crystal, symmetry, functional, result
Ca5Ge3H, I4/mcm, DFT-r2SCAN, E_f -0.7 eV atom⁻¹
Cr₃Ge₂O₇Cl₃, No. 160, r2SCAN+U+rVV10, calculated smallest valence-to-conduction band separation at the same k-point 2.85 eV
CaIrO₄, No. 4, DFT-r2SCAN, modulus of rigidity (G) 59 GPa; Young's modulus (Y) 152 GPa
Fe₄CoAs₄H, No. 87, DFT-r2SCAN, calculated bandgap 0.0 eV